Relaxed structures from a DFT study of SiHCl2 adsorbed on Si-terminated CoSi2(111) precovered with 3.4 acac per nm²

They can include metastable forms and reference structures, such as a clean host or a free molecule. Learned potentials proposed many of the starting structures, and made any amorphous part.

A slab (C25Cl2Co48H36O10Si97), relaxed in rev-vdW-DF2 with the first 72 atoms held:
218
Lattice="13.1029 0 0 -6.5515 11.3475 0 0 0 30" pbc="T T F"
Si 4.368 0 6
Si 10.919 0 6
Si 1.092 1.891 6
Si 7.643 1.891 6
Si -2.184 3.783 6
Si 4.368 3.783 6
Si 1.092 5.674 6
Si 7.643 5.674 6
Si -2.184 7.565 6
Si 4.368 7.565 6
Si -5.46 9.456 6
Si 1.092 9.456 6
Co 2.184 0 6.772
Co 8.735 0 6.772
Co -1.092 1.891 6.772
Co 5.46 1.891 6.772
Co 2.184 3.783 6.772
Co 8.735 3.783 6.772
Co -1.092 5.674 6.772
Co 5.459 5.674 6.772
Co -4.368 7.565 6.772
Co 2.184 7.565 6.772
Co -1.092 9.456 6.772
Co 5.459 9.456 6.772
Si 0 0 7.544
Si 6.551 0 7.544
Si 3.276 1.891 7.544
Si 9.827 1.891 7.544
Si 0 3.783 7.544
Si 6.551 3.783 7.544
Si -3.276 5.674 7.544
Si 3.276 5.674 7.544
Si 0 7.565 7.544
Si 6.551 7.565 7.544
Si -3.276 9.456 7.544
Si 3.276 9.456 7.544
Si 2.184 0 9.088
Si 8.735 0 9.088
Si -1.092 1.891 9.088
Si 5.46 1.891 9.088
Si 2.184 3.783 9.088
Si 8.735 3.783 9.088
Si -1.092 5.674 9.088
Si 5.459 5.674 9.088
Si -4.368 7.565 9.088
Si 2.184 7.565 9.088
Si -1.092 9.456 9.088
Si 5.459 9.456 9.088
Co 0 0 9.861
Co 6.551 0 9.861
Co 3.276 1.891 9.861
Co 9.827 1.891 9.861
Co 0 3.783 9.861
Co 6.551 3.783 9.861
Co -3.276 5.674 9.861
Co 3.276 5.674 9.861
Co 0 7.565 9.861
Co 6.551 7.565 9.861
Co -3.276 9.456 9.861
Co 3.276 9.456 9.861
Si 4.368 0 10.633
Si 10.919 0 10.633
Si 1.092 1.891 10.633
Si 7.643 1.891 10.633
Si -2.184 3.783 10.633
Si 4.368 3.783 10.633
Si 1.092 5.674 10.633
Si 7.643 5.674 10.633
Si -2.184 7.565 10.633
Si 4.368 7.565 10.633
Si -5.46 9.456 10.633
Si 1.092 9.456 10.633
Si 3.27 1.878 12.129
Si 9.847 1.869 12.131
Si 0.017 3.762 12.138
Si 6.546 3.773 12.127
Si 3.287 5.662 12.141
Si 9.826 5.654 12.132
Si 6.545 7.541 12.146
Si 0.02 7.553 12.142
Si -3.274 9.43 12.133
Si 3.294 9.44 12.143
Si 0.014 11.324 12.13
Si 6.561 11.323 12.139
Co 1.106 1.86 13.034
Co 7.663 1.863 12.996
Co -2.168 3.753 13.011
Co 4.369 3.764 13.027
Co 7.632 5.638 13.035
Co 1.116 5.66 13.029
Co -2.167 7.538 13
Co 4.376 7.546 13.046
Co 1.117 9.44 13.023
Co 7.654 9.416 13.028
Co -2.173 11.308 12.983
Co 4.396 11.318 13.024
Si 8.758 0.003 13.532
Si 5.458 1.871 13.47
Si 2.178 3.773 13.546
Si 8.744 3.768 13.503
Si -1.077 5.658 13.51
Si 8.739 7.541 13.524
Si -1.081 9.455 13.532
Si -4.366 11.328 13.526
Si -1.087 1.884 13.553
Si 5.439 5.674 13.588
Si 2.2 7.578 13.571
Si 5.464 9.446 13.574
Si 3.956 0.674 15.208
Si 7.189 2.603 15.183
Si 10.503 4.475 15.221
Si 0.716 6.407 15.237
Si -2.586 8.269 15.204
Si 0.7 10.202 15.241
Si 10.524 0.682 15.276
Si 0.668 2.582 15.281
Si 3.928 4.483 15.27
Si 7.201 6.375 15.256
Si 3.983 8.252 15.342
Si -5.839 10.133 15.28
Co 4.995 2.591 15.527
Co 1.792 0.719 15.637
Co 8.322 0.77 15.622
Co 8.286 4.505 15.589
Co -1.484 6.402 15.593
Co 8.342 8.24 15.647
Co 11.576 2.6 15.663
Co 1.722 4.498 15.652
Co 1.784 8.336 15.719
Co -1.487 10.176 15.67
Co 5.077 10.165 15.696
Co 5.034 6.351 15.785
Si -0.416 8.273 16.439
Si 6.138 0.775 16.517
Si 6.141 4.431 16.533
Si 9.428 6.347 16.468
Si -3.673 10.091 16.546
Si -0.313 0.691 16.586
Si 2.86 2.675 16.578
Si 9.311 2.682 16.578
Si -0.468 4.519 16.554
Si 2.808 6.332 16.613
Si 6.232 8.225 16.626
Si 2.811 10.269 16.623
H 3.495 0.702 17.72
H 11.087 1.746 17.74
H 4.91 9.833 17.819
O -3.155 5.806 18.043
O 6.12 3.642 18.081
O 6.248 0.813 18.223
O -0.526 4.441 18.279
O -3.746 9.843 18.321
O -0.071 0.605 18.367
O 9.111 2.831 18.364
O 3.042 2.955 18.391
O 6.466 8.132 18.412
O 2.692 10.499 18.414
C 3.254 0.702 18.782
C 11.049 1.683 18.838
Si 2.401 6.888 18.833
C 4.788 9.642 18.899
H 3.131 8.107 19.168
C -3.675 10.804 19.225
C 12.166 1.014 19.295
C 3.148 1.994 19.28
C 9.938 2.364 19.295
C 6.381 3.612 19.349
C -2.922 6.086 19.286
C 5.709 8.72 19.34
C 3.57 10.135 19.339
H 8.526 7.453 19.421
C 6.281 1.101 19.489
C -0.917 4.58 19.513
Cl 0.457 7.439 19.501
H 7.67 5.255 19.611
H 5.95 5.656 19.701
H -2.979 8.121 19.75
C -3.619 7.239 19.912
C 6.362 2.39 20.03
H 0.538 3.128 20
C 6.698 4.908 20.001
C -1.967 5.361 19.996
H 0.413 10.491 19.987
H -1.294 10.776 20.304
C -0.295 11.239 20.371
C 0.002 3.939 20.501
Cl 3.098 5.691 20.473
H -4.967 9.765 20.566
C -4.081 10.413 20.61
C 12.55 0.687 20.698
C 3.195 2.375 20.723
C 9.554 2.65 20.71
C 5.843 8.178 20.729
C 3.08 10.226 20.745
H 3.809 3.276 20.834
H 9.147 3.667 20.789
H 0.75 4.679 20.829
H 6.187 10.955 20.777
H 5.053 7.43 20.917
H 6.813 7.685 20.863
H 2.314 9.451 20.922
H 2.603 11.201 20.911
H 0.381 1.196 20.978
H 8.769 1.958 21.048
H -3.743 7.099 20.996
H 6.458 2.442 21.116
H 2.2 2.626 21.119
H 6.745 4.838 21.097
H -1.961 5.508 21.078
H -3.279 9.838 21.1
H -4.299 11.286 21.232
H 3.63 1.567 21.323
H 6.474 0.124 21.422
H 11.768 0.971 21.412
H 10.416 2.56 21.382
H -0.53 3.569 21.389
H 5.733 8.964 21.489
H 3.89 10.089 21.471

A slab (C25Cl2Co48H36O10Si97), relaxed in rev-vdW-DF2 with the first 72 atoms held:
218
Lattice="13.1029 0 0 -6.5515 11.3475 0 0 0 30" pbc="T T F"
Si 4.368 0 6
Si 10.919 0 6
Si 1.092 1.891 6
Si 7.643 1.891 6
Si -2.184 3.783 6
Si 4.368 3.783 6
Si 1.092 5.674 6
Si 7.643 5.674 6
Si -2.184 7.565 6
Si 4.368 7.565 6
Si -5.46 9.456 6
Si 1.092 9.456 6
Co 2.184 0 6.772
Co 8.735 0 6.772
Co -1.092 1.891 6.772
Co 5.46 1.891 6.772
Co 2.184 3.783 6.772
Co 8.735 3.783 6.772
Co -1.092 5.674 6.772
Co 5.459 5.674 6.772
Co -4.368 7.565 6.772
Co 2.184 7.565 6.772
Co -1.092 9.456 6.772
Co 5.459 9.456 6.772
Si 0 0 7.544
Si 6.551 0 7.544
Si 3.276 1.891 7.544
Si 9.827 1.891 7.544
Si 0 3.783 7.544
Si 6.551 3.783 7.544
Si -3.276 5.674 7.544
Si 3.276 5.674 7.544
Si 0 7.565 7.544
Si 6.551 7.565 7.544
Si -3.276 9.456 7.544
Si 3.276 9.456 7.544
Si 2.184 0 9.088
Si 8.735 0 9.088
Si -1.092 1.891 9.088
Si 5.46 1.891 9.088
Si 2.184 3.783 9.088
Si 8.735 3.783 9.088
Si -1.092 5.674 9.088
Si 5.459 5.674 9.088
Si -4.368 7.565 9.088
Si 2.184 7.565 9.088
Si -1.092 9.456 9.088
Si 5.459 9.456 9.088
Co 0 0 9.861
Co 6.551 0 9.861
Co 3.276 1.891 9.861
Co 9.827 1.891 9.861
Co 0 3.783 9.861
Co 6.551 3.783 9.861
Co -3.276 5.674 9.861
Co 3.276 5.674 9.861
Co 0 7.565 9.861
Co 6.551 7.565 9.861
Co -3.276 9.456 9.861
Co 3.276 9.456 9.861
Si 4.368 0 10.633
Si 10.919 0 10.633
Si 1.092 1.891 10.633
Si 7.643 1.891 10.633
Si -2.184 3.783 10.633
Si 4.368 3.783 10.633
Si 1.092 5.674 10.633
Si 7.643 5.674 10.633
Si -2.184 7.565 10.633
Si 4.368 7.565 10.633
Si -5.46 9.456 10.633
Si 1.092 9.456 10.633
Si 3.265 1.893 12.129
Si 9.852 1.872 12.132
Si 0.025 3.76 12.147
Si 6.539 3.779 12.131
Si 9.823 5.657 12.134
Si 6.537 7.531 12.146
Si 0.021 7.556 12.142
Si -3.269 9.422 12.128
Si 3.293 9.44 12.144
Si 0.02 11.328 12.126
Si 6.553 11.332 12.134
Si 3.287 5.653 12.151
Co 1.106 1.866 13.042
Co 7.666 1.872 12.995
Co -2.165 3.756 13.002
Co 7.624 5.642 13.048
Co 1.122 5.661 13.006
Co -2.163 7.533 13.002
Co 4.367 7.54 13.043
Co 1.121 9.438 13.014
Co 7.646 9.409 13.002
Co -2.165 11.312 12.966
Co 4.397 11.326 13.033
Co 4.357 3.764 13.053
Si 8.758 0.005 13.524
Si 5.463 1.871 13.463
Si 8.752 3.778 13.506
Si -1.064 5.654 13.503
Si 8.741 7.546 13.519
Si -1.08 9.451 13.524
Si -4.363 11.315 13.468
Si -1.086 1.895 13.572
Si 2.161 3.787 13.619
Si 5.429 5.675 13.611
Si 2.192 7.574 13.589
Si 5.452 9.441 13.557
Si 3.958 0.643 15.172
Si 7.211 2.611 15.175
Si -2.578 4.481 15.23
Si -2.586 8.256 15.218
Si 7.224 10.108 15.246
Si 0.72 10.184 15.235
Si 10.519 0.705 15.284
Si 0.666 2.56 15.308
Si 3.935 4.458 15.31
Si 0.769 6.324 15.262
Si 7.201 6.389 15.273
Si 3.986 8.238 15.344
Co 1.76 0.658 15.541
Co 5.015 2.562 15.533
Co 8.312 0.768 15.605
Co 8.307 4.523 15.597
Co -1.444 6.389 15.573
Co -4.764 8.265 15.63
Co 11.581 2.613 15.702
Co -1.466 10.159 15.656
Co 5.047 10.168 15.676
Co 1.757 4.412 15.84
Co 5.027 6.338 15.824
Co 1.795 8.31 15.761
Si -3.655 6.38 16.434
Si -0.4 8.259 16.398
Si 6.136 0.754 16.532
Si 2.902 2.473 16.517
Si 6.159 4.409 16.502
Si -3.669 10.167 16.516
Si -0.322 0.663 16.57
Si 9.315 2.671 16.564
Si 6.229 8.239 16.631
Si 2.798 10.3 16.63
Si -0.491 4.533 16.702
Si 2.813 6.315 16.712
H 11.229 1.947 17.777
H 4.83 9.779 17.816
O 3.164 1.532 18.01
O 6.295 3.556 18.032
O -3.054 6.309 18.064
O -3.513 9.948 18.223
O -0.059 0.581 18.338
O 6.253 0.616 18.27
O 9.1 2.737 18.333
O 6.458 8.169 18.414
O 2.694 10.633 18.407
O -0.596 4.566 18.491
Si 2.007 7.147 18.78
C 11.107 1.727 18.851
H 7.793 4.946 18.903
C 4.687 9.563 18.887
H 4.232 5.005 19.03
H 2.524 8.494 18.989
C 2.725 1.477 19.228
C 5.714 3.503 19.197
C 9.688 5.735 19.179
Cl -0.07 7.572 19.18
C 12.188 0.983 19.286
C 9.887 2.22 19.272
H 1.202 2.92 19.316
H 7.773 6.678 19.259
C 5.646 8.694 19.34
C 3.483 10.093 19.332
C 6.038 1.017 19.488
C 8.254 5.728 19.53
C -3.595 10.324 19.47
H 2.804 3.587 19.571
H 5.761 5.593 19.625
C -1.153 4.722 19.665
C 5.073 4.742 19.698
C 2.172 2.722 19.805
C 2.752 0.271 19.945
C 5.709 2.311 19.919
C -2.45 5.149 19.978
H -0.114 10.335 20.063
H -4.148 8.383 20.159
H -2.429 8.74 20.306
C -3.435 9.178 20.423
C -0.459 11.271 20.518
C 9.287 2.214 20.637
H 8.081 5.479 20.587
C 12.57 0.606 20.676
H 8.584 1.373 20.728
H 4.695 4.641 20.721
H 0.706 4.667 20.736
C 5.873 8.231 20.744
C 2.995 10.116 20.745
H 6.271 10.884 20.722
H 8.704 3.132 20.793
C -0.325 4.317 20.848
Cl 2.518 6.42 20.784
H 1.929 10.353 20.77
H 2.027 2.657 20.891
H -0.313 3.221 20.942
H 5.508 7.202 20.886
H -1.47 11.11 20.923
H 2.571 0.351 21.018
H 0.371 1.151 20.986
H 5.387 2.382 20.96
H -2.749 4.956 21.01
H 6.948 8.238 20.981
H 3.141 9.131 21.21
H 3.542 10.857 21.347
H 6.734 0.199 21.369
H 11.771 0.834 21.392
H 10.05 2.125 21.422
H 5.348 8.871 21.462
H -3.578 9.479 21.47
H -0.738 4.741 21.771

A slab (C25Cl2Co48H36O10Si97), relaxed in rev-vdW-DF2 with the first 72 atoms held:
218
Lattice="13.1029 0 0 -6.5515 11.3475 0 0 0 30" pbc="T T F"
Si 4.368 0 6
Si 10.919 0 6
Si 1.092 1.891 6
Si 7.643 1.891 6
Si -2.184 3.783 6
Si 4.368 3.783 6
Si 1.092 5.674 6
Si 7.643 5.674 6
Si -2.184 7.565 6
Si 4.368 7.565 6
Si -5.46 9.456 6
Si 1.092 9.456 6
Co 2.184 0 6.772
Co 8.735 0 6.772
Co -1.092 1.891 6.772
Co 5.46 1.891 6.772
Co 2.184 3.783 6.772
Co 8.735 3.783 6.772
Co -1.092 5.674 6.772
Co 5.459 5.674 6.772
Co -4.368 7.565 6.772
Co 2.184 7.565 6.772
Co -1.092 9.456 6.772
Co 5.459 9.456 6.772
Si 0 0 7.544
Si 6.551 0 7.544
Si 3.276 1.891 7.544
Si 9.827 1.891 7.544
Si 0 3.783 7.544
Si 6.551 3.783 7.544
Si -3.276 5.674 7.544
Si 3.276 5.674 7.544
Si 0 7.565 7.544
Si 6.551 7.565 7.544
Si -3.276 9.456 7.544
Si 3.276 9.456 7.544
Si 2.184 0 9.088
Si 8.735 0 9.088
Si -1.092 1.891 9.088
Si 5.46 1.891 9.088
Si 2.184 3.783 9.088
Si 8.735 3.783 9.088
Si -1.092 5.674 9.088
Si 5.459 5.674 9.088
Si -4.368 7.565 9.088
Si 2.184 7.565 9.088
Si -1.092 9.456 9.088
Si 5.459 9.456 9.088
Co 0 0 9.861
Co 6.551 0 9.861
Co 3.276 1.891 9.861
Co 9.827 1.891 9.861
Co 0 3.783 9.861
Co 6.551 3.783 9.861
Co -3.276 5.674 9.861
Co 3.276 5.674 9.861
Co 0 7.565 9.861
Co 6.551 7.565 9.861
Co -3.276 9.456 9.861
Co 3.276 9.456 9.861
Si 4.368 0 10.633
Si 10.919 0 10.633
Si 1.092 1.891 10.633
Si 7.643 1.891 10.633
Si -2.184 3.783 10.633
Si 4.368 3.783 10.633
Si 1.092 5.674 10.633
Si 7.643 5.674 10.633
Si -2.184 7.565 10.633
Si 4.368 7.565 10.633
Si -5.46 9.456 10.633
Si 1.092 9.456 10.633
Si 3.289 1.878 12.129
Si 9.82 1.874 12.132
Si 0.012 3.768 12.126
Si 6.561 3.766 12.147
Si 3.294 5.663 12.136
Si 9.819 5.65 12.136
Si 6.549 7.534 12.147
Si 0.022 7.553 12.137
Si -3.27 9.431 12.133
Si 3.29 9.43 12.139
Si 0.014 11.344 12.136
Si 6.55 11.313 12.13
Co 1.102 1.856 12.993
Co 4.382 3.763 13.028
Co 10.918 3.756 13.006
Co 1.126 5.659 13.017
Co -2.168 7.537 12.995
Co 1.121 9.444 13.018
Co 7.649 9.407 13.009
Co -2.165 11.328 12.998
Co 4.371 11.309 13.015
Co 7.654 1.872 13.053
Co 7.649 5.645 13.054
Co 4.379 7.535 13.056
Si 12.007 1.873 13.478
Si 2.186 3.768 13.519
Si -1.072 5.655 13.485
Si -1.081 9.452 13.501
Si -4.367 11.323 13.486
Si 8.741 0.007 13.556
Si 5.461 1.89 13.555
Si 8.735 3.772 13.579
Si 5.461 5.668 13.579
Si 2.198 7.581 13.571
Si 8.742 7.551 13.553
Si 5.456 9.446 13.562
Si 3.922 0.715 15.215
Si 10.498 0.704 15.246
Si 0.651 2.613 15.202
Si -2.596 4.522 15.221
Si 3.939 4.477 15.247
Si 0.73 6.403 15.233
Si -2.595 8.277 15.212
Si 0.688 10.203 15.238
Si 7.201 2.611 15.314
Si 7.232 6.351 15.297
Si 3.962 8.262 15.33
Si 7.229 10.112 15.262
Co 1.706 0.709 15.547
Co 11.563 2.638 15.527
Co -1.46 6.423 15.541
Co 1.746 4.491 15.623
Co -1.508 10.194 15.59
Co 8.297 0.754 15.691
Co 5.007 2.614 15.666
Co 8.333 4.486 15.729
Co 5.026 6.374 15.722
Co -4.75 8.257 15.703
Co 1.778 8.344 15.735
Co 5.038 10.172 15.682
Si -0.431 8.305 16.403
Si -0.427 0.765 16.47
Si 2.746 2.538 16.524
Si -0.457 4.51 16.507
Si -3.621 6.373 16.531
Si -3.692 10.236 16.501
Si 6.045 0.721 16.59
Si 9.48 2.598 16.637
Si 6.151 4.505 16.619
Si 2.818 6.32 16.599
Si 6.209 8.228 16.596
Si 2.819 10.288 16.665
H 3.961 4.17 17.808
H 4.984 9.881 17.879
O 12.394 1.145 18.116
O -2.85 6.165 18.106
O -0.478 4.429 18.232
O -3.478 10.599 18.196
O 5.782 0.736 18.322
O 2.512 2.277 18.302
O 9.745 2.519 18.361
O 6.264 4.685 18.444
O 6.455 8.066 18.371
O 2.77 10.555 18.474
C 4.178 3.782 18.801
Si 2.242 6.971 18.773
C 4.828 9.597 18.933
H -4.238 8.321 18.988
H 2.855 8.282 18.953
C 3.362 2.744 19.193
C -2.877 9.917 19.155
C 5.393 4.22 19.305
C -3.051 5.671 19.292
Cl 0.233 7.399 19.315
C 5.723 8.623 19.33
C 12.236 0.932 19.386
C 3.577 10.005 19.374
C -0.739 11.277 19.363
C -0.829 4.501 19.48
H 8.15 4.838 19.473
H 8.114 6.577 19.454
H -5.743 10.954 19.458
C 10 2.132 19.587
C -1.627 10.238 19.661
C 8.68 5.726 19.846
C -3.697 8.853 19.785
H 7.819 0.384 19.86
H 0.712 3.108 19.918
C -2.012 5.051 19.983
C 0.249 0.27 20.13
C 11.116 1.43 20.053
H 8.043 2.761 20.133
C 6.849 0.28 20.366
H 3.093 0.992 20.377
C 0.155 3.9 20.431
H -3.091 8.158 20.38
H -4.464 9.306 20.439
H 0.952 1.034 20.492
C 3.395 2.037 20.508
H -1.339 9.652 20.536
C 9.003 2.572 20.619
H 0.878 4.673 20.738
Cl 2.891 6.127 20.676
C 5.931 8.072 20.703
H 2.026 9.453 20.743
H 6.602 1.257 20.816
C 5.769 4.241 20.752
H 6.954 7.693 20.808
C 3.041 9.874 20.764
H 8.672 5.711 20.946
H 5.234 7.236 20.884
H 4.394 2.062 20.957
H 6.372 3.361 21.029
H -2.174 4.885 21.049
H 6.378 5.128 20.963
H 6.429 11.06 21.002
H 11.112 1.254 21.131
H 9.334 3.504 21.101
H 2.704 2.527 21.216
H 0.362 10.889 21.173
H 2.989 10.865 21.24
H -0.334 3.506 21.333
H 8.877 1.822 21.412
H 4.874 4.267 21.381
H 3.677 9.224 21.372
H 5.752 8.832 21.475

A slab (C25Co48H35O10Si96), relaxed in rev-vdW-DF2 with the first 72 atoms held:
214
Lattice="13.1029 0 0 -6.5515 11.3475 0 0 0 30" pbc="T T F"
Si 4.368 0 6
Si 10.919 0 6
Si 1.092 1.891 6
Si 7.643 1.891 6
Si -2.184 3.783 6
Si 4.368 3.783 6
Si 1.092 5.674 6
Si 7.643 5.674 6
Si -2.184 7.565 6
Si 4.368 7.565 6
Si -5.46 9.456 6
Si 1.092 9.456 6
Co 2.184 0 6.772
Co 8.735 0 6.772
Co -1.092 1.891 6.772
Co 5.46 1.891 6.772
Co 2.184 3.783 6.772
Co 8.735 3.783 6.772
Co -1.092 5.674 6.772
Co 5.459 5.674 6.772
Co -4.368 7.565 6.772
Co 2.184 7.565 6.772
Co -1.092 9.456 6.772
Co 5.459 9.456 6.772
Si 0 0 7.544
Si 6.551 0 7.544
Si 3.276 1.891 7.544
Si 9.827 1.891 7.544
Si 0 3.783 7.544
Si 6.551 3.783 7.544
Si -3.276 5.674 7.544
Si 3.276 5.674 7.544
Si 0 7.565 7.544
Si 6.551 7.565 7.544
Si -3.276 9.456 7.544
Si 3.276 9.456 7.544
Si 2.184 0 9.088
Si 8.735 0 9.088
Si -1.092 1.891 9.088
Si 5.46 1.891 9.088
Si 2.184 3.783 9.088
Si 8.735 3.783 9.088
Si -1.092 5.674 9.088
Si 5.459 5.674 9.088
Si -4.368 7.565 9.088
Si 2.184 7.565 9.088
Si -1.092 9.456 9.088
Si 5.459 9.456 9.088
Co 0 0 9.861
Co 6.551 0 9.861
Co 3.276 1.891 9.861
Co 9.827 1.891 9.861
Co 0 3.783 9.861
Co 6.551 3.783 9.861
Co -3.276 5.674 9.861
Co 3.276 5.674 9.861
Co 0 7.565 9.861
Co 6.551 7.565 9.861
Co -3.276 9.456 9.861
Co 3.276 9.456 9.861
Si 4.368 0 10.633
Si 10.919 0 10.633
Si 1.092 1.891 10.633
Si 7.643 1.891 10.633
Si -2.184 3.783 10.633
Si 4.368 3.783 10.633
Si 1.092 5.674 10.633
Si 7.643 5.674 10.633
Si -2.184 7.565 10.633
Si 4.368 7.565 10.633
Si -5.46 9.456 10.633
Si 1.092 9.456 10.633
Si 3.275 1.878 12.133
Si 9.849 1.865 12.131
Si 0.019 3.754 12.138
Si 6.552 3.777 12.127
Si 3.294 5.659 12.145
Si 9.829 5.661 12.133
Si 6.565 7.546 12.147
Si 0.006 7.554 12.141
Si -3.273 9.431 12.141
Si 3.287 9.444 12.138
Si -6.535 11.327 12.147
Si 0.005 11.32 12.13
Co 1.113 1.86 13.044
Co 7.663 1.856 12.984
Co -2.16 3.746 13.004
Co 4.379 3.766 13.028
Co 7.65 5.647 13.038
Co 1.114 5.651 13
Co -2.173 7.539 13.02
Co 4.385 7.55 13.002
Co 1.101 9.429 13.003
Co 7.66 9.425 13.043
Co -2.175 11.311 12.993
Co 4.396 11.313 13.017
Si 5.462 1.868 13.474
Si 2.181 3.772 13.549
Si 8.75 3.763 13.486
Si -1.081 5.656 13.503
Si 2.197 7.565 13.542
Si 2.198 11.336 13.518
Si -1.081 1.879 13.557
Si 5.464 5.681 13.581
Si -4.36 7.552 13.562
Si -1.093 9.455 13.559
Si 5.474 9.451 13.572
Si -4.362 11.331 13.556
Si 3.972 0.65 15.236
Si 7.223 2.576 15.178
Si 3.954 4.47 15.237
Si 10.525 4.458 15.227
Si 0.687 6.366 15.208
Si 4.006 8.229 15.238
Si 0.709 10.148 15.233
Si 10.534 0.663 15.257
Si 0.68 2.563 15.299
Si 7.255 6.374 15.29
Si -2.58 8.264 15.258
Si -5.84 10.131 15.306
Co 5.023 2.576 15.539
Co 8.331 0.72 15.611
Co 8.316 4.485 15.563
Co -1.496 6.389 15.596
Co 1.799 0.704 15.683
Co 11.589 2.575 15.68
Co 1.743 4.495 15.672
Co -4.749 8.254 15.705
Co 1.799 8.259 15.697
Co 5.06 10.135 15.723
Co -1.466 10.156 15.726
Co 5.072 6.339 15.777
Si 6.171 0.762 16.546
Si 9.345 2.632 16.512
Si 2.894 2.667 16.543
Si 6.169 4.42 16.494
Si -0.456 4.486 16.549
Si 2.878 6.345 16.484
Si -0.389 8.227 16.492
Si -0.362 0.66 16.598
Si 9.461 6.296 16.551
Si 6.209 8.22 16.631
Si -3.658 10.099 16.628
Si 2.803 10.186 16.57
H 3.552 0.787 17.772
H 4.057 8.493 17.816
H 10.574 0.943 17.892
O 6.315 3.709 18.053
O 9.688 5.913 18.247
O 6.33 0.908 18.251
O 9.099 2.853 18.286
O 3.069 3.053 18.319
O -0.669 4.598 18.288
O -0.136 0.588 18.414
O 6.382 8.057 18.448
O -3.668 9.926 18.436
O 2.474 10.253 18.368
H 1.632 6.033 18.633
C 3.287 0.823 18.828
C 10.849 1.449 18.816
C 4.228 8.824 18.838
C -0.429 5.661 19.064
C 12.138 1.183 19.246
C 9.964 2.461 19.186
C 3.141 2.137 19.262
C 6.244 3.719 19.346
C -2.82 6.523 19.263
C 5.486 8.476 19.315
C 3.285 9.748 19.273
C -3.605 10.921 19.304
C 6.351 1.209 19.514
C 0.977 5.83 19.513
C -1.451 6.488 19.544
H -4.403 7.898 19.62
H 5.092 5.482 19.666
H 6.834 5.74 19.651
H 1.368 4.889 19.936
C 6.319 2.507 20.047
C 6.053 5.046 20.001
H 0.474 10.596 20.005
H 1.093 6.651 20.233
C -3.763 7.209 20.191
H -1.139 7.171 20.338
C 6.345 0.008 20.413
H 10.716 4.016 20.438
H -1.216 10.912 20.392
H -0.16 2.691 20.517
C 9.943 3.228 20.466
C -0.38 1.609 20.553
H 8.966 3.718 20.567
H 2.705 11.282 20.642
H 0.557 1.069 20.725
C 3.075 2.667 20.658
H 3.605 3.63 20.691
H 8.683 6.452 20.659
C 5.935 8.567 20.741
H -4.917 10.045 20.746
C 3.093 10.255 20.668
C -3.958 10.579 20.714
H 6.85 7.983 20.885
H 2.034 2.861 20.962
H -3.237 7.745 20.991
H 6.154 9.615 21.011
H 6.302 2.572 21.136
H 6.065 4.98 21.098
H -3.201 9.905 21.143
H 2.36 9.623 21.199
H 4.026 10.232 21.243
H 2.537 0.125 21.345
H 10.132 2.589 21.34
H 12.035 1.436 21.392
H 3.536 1.983 21.381
H 5.158 8.203 21.427
H 6.611 0.25 21.451
